{"compound": "tetragonal SrAg₂SbAs(100) surface", "space_group": "P4/nmm", "system": "t_film = 4.6 Å", "method": "PET-MAD-S 1.6 (machine-learned potential)", "surface energy [J/m2]": 0.57}
{"compound": "tetragonal CdZn₄S₃Se₂(100) surface", "space_group": "I4̄m2", "system": "t_film = 3.9 Å", "method": "PBEsol", "surface energy [J/m2]": 0.36}
{"compound": "tetragonal Mg₂Au₂Ag intermetallic", "space_group": "P4/mbm", "system": "(101) surface, t_film = 11.9 Å", "method": "HSE06", "remark": "doubtful: it includes the strain energy of another functional's geometry", "surface energy [J/m2]": 0.93}
{"compound": "Sc4PtCu2Al", "space_group": "R-3m", "system": "(11-20) surface, 11.5 Å film", "method": "SG4", "remark": "doubtful: it includes the strain energy of another functional's geometry", "surface energy [J/m2]": 1.49}
{"compound": "rhombohedral scandium indium sulfide Sc₂In₂S(112̄0) surface", "space_group": "R3̄m", "system": "t_film = 5.2 Å", "method": "HSE06", "remark": "doubtful: it includes the strain energy of another functional's geometry", "surface energy [J/m2]": 0.91}
{"compound": "orthorhombic NbWMo₂ intermetallic", "space_group": "Immm", "system": "(100) surface, t_film = 7.9 Å", "method": "HSE06", "remark": "doubtful: it includes the strain energy of another functional's geometry", "surface energy [J/m2]": 3.78}
{"compound": "orthorhombic rubidium lithium oxide RbLiO(010) surface", "space_group": "Pnma", "system": "t_film = 8.7 Å", "method": "WC", "remark": "doubtful: it includes the strain energy of another functional's geometry", "surface energy [J/m2]": 0.71}
{"compound": "orthorhombic WIrCo₂ intermetallic", "space_group": "Cmcm", "system": "(001) surface, t_film = 8.3 Å", "method": "r2SCAN+rVV10", "remark": "doubtful: it includes the strain energy of another functional's geometry", "surface energy [J/m2]": 3.13}
{"compound": "cubic cesium tantalum iodide Cs₂TaI₆(111) surface", "space_group": "Fm3̄m", "system": "t_film = 19.7 Å", "method": "r2SCAN", "surface energy [J/m2]": 0.07}
{"compound": "tetragonal yttrium scandium arsenide YScAs(001) surface", "space_group": "P4/nmm", "system": "t_film = 15.5 Å", "method": "PET-MAD-S 1.6 (machine-learned potential)", "surface energy [J/m2]": 0.91}
{"compound": "WMoGe4", "space_group": "P4/mmm", "system": "(110) surface, 9.3 Å film", "method": "PET-OMAD-S (machine-learned potential)", "surface energy [J/m2]": 1.66}
{"compound": "trigonal magnesium silver chloride MgAgCl₃(101̄0) surface", "space_group": "P3̄1m", "system": "t_film = 5.7 Å", "method": "r2SCAN", "surface energy [J/m2]": 0.30}
{"compound": "monoclinic Ti₂Fe₃Pt₄ intermetallic", "space_group": "C2/m", "system": "(001) surface, t_film = 15.3 Å", "method": "MACE-MPA-0 (machine-learned potential)", "surface energy [J/m2]": 2.31}
{"compound": "ε-indium sulfide(101̄0) surface", "system": "t_film = 3.8 Å", "method": "r2SCAN", "surface energy [J/m2]": 0.23}
{"compound": "tetragonal TaCo₂Ni intermetallic", "space_group": "I4̄m2", "system": "(100) surface, t_film = 9.0 Å", "method": "HSE06", "remark": "doubtful: it includes the strain energy of another functional's geometry", "surface energy [J/m2]": 2.56}
{"compound": "Ti5Sb3", "space_group": "I4/mcm", "system": "(101) surface, 4.8 Å film", "method": "PBEsol", "surface energy [J/m2]": 1.10}
{"compound": "WP2", "space_group": "Cmc21", "system": "(100) surface, 4.7 Å film", "method": "HISS", "remark": "doubtful: it includes the strain energy of another functional's geometry", "surface energy [J/m2]": 2.88}
{"compound": "tetragonal lanthanum platinum germanide LaPtGe₃(100) surface", "space_group": "I4mm", "system": "t_film = 6.7 Å", "method": "r2SCAN+SOC", "surface energy [J/m2]": 0.85}
{"compound": "WCr", "space_group": "Imma", "system": "(001) surface, 12.8 Å film", "method": "HSE06", "remark": "doubtful: it includes the strain energy of another functional's geometry", "surface energy [J/m2]": 3.65}
{"compound": "Y5Bi4S", "space_group": "I4/m", "system": "(001) surface, 6.1 Å film", "method": "PBEsol", "surface energy [J/m2]": 0.51}
{"compound": "cubic MgTiAuAg intermetallic", "space_group": "F4̄3m", "system": "(110) surface, t_film = 9.1 Å", "method": "PBEsol", "surface energy [J/m2]": 1.39}
{"compound": "monoclinic Pb₂CdSeTe₂(110) surface", "space_group": "C2/m", "system": "t_film = 8.3 Å", "method": "TM", "remark": "doubtful: it includes the strain energy of another functional's geometry", "surface energy [J/m2]": 0.30}
{"compound": "tetragonal PtNi₂Cu₅ intermetallic", "space_group": "I4/mmm", "system": "(100) surface, t_film = 9.0 Å", "method": "HSE06", "remark": "doubtful: it includes the strain energy of another functional's geometry", "surface energy [J/m2]": 1.70}
{"compound": "hexagonal potassium zinc phosphide KZnP(112̄0) surface", "space_group": "P6̄m2", "system": "t_film = 10.1 Å", "method": "PBEsol", "surface energy [J/m2]": 0.59}
{"compound": "monoclinic lanthanum tungsten molybdenum carbide La₂WMoC₃(010) surface", "space_group": "Cm", "system": "t_film = 6.8 Å", "method": "PET-OMAD-S (machine-learned potential)", "surface energy [J/m2]": 1.75}
{"compound": "Fe4ZnGa", "space_group": "C2/m", "system": "(010) surface, 8.1 Å film", "method": "PET-OMat-S (machine-learned potential)", "surface energy [J/m2]": 1.87}
{"compound": "beta-diniobium carbide(112̄0) surface", "system": "t_film = 5.4 Å", "method": "r2SCAN", "surface energy [J/m2]": 3.32}
{"compound": "monoclinic barium platinum arsenide Ba₂PtAs₂(010) surface", "space_group": "C2/m", "system": "t_film = 6.4 Å", "method": "PBEsol", "surface energy [J/m2]": 0.79}
{"compound": "L12 TiIr3", "space_group": "Pm-3m", "system": "(111) surface, 4.4 Å film", "method": "r2SCAN", "surface energy [J/m2]": 2.56}
{"compound": "Au2Cu2Sn", "space_group": "P4/mbm", "system": "(100) surface, 3.5 Å film", "method": "HSE06", "remark": "doubtful: it includes the strain energy of another functional's geometry", "surface energy [J/m2]": 0.90}
{"compound": "tetragonal Ti₂Al₃ intermetallic", "space_group": "I4/mmm", "system": "(100) surface, t_film = 8.3 Å", "method": "HSE06", "remark": "doubtful: it includes the strain energy of another functional's geometry", "surface energy [J/m2]": 1.61}
{"compound": "HfTaSi", "space_group": "I4/mmm", "system": "(001) surface, 14.5 Å film", "method": "PBEsol", "surface energy [J/m2]": 2.15}